Calculated properties

Formula	Symmetry	Theory	Atomic volume [Å^3/atom]
TlSbSi2Se6	C2/c	r2SCAN+rVV10	30.9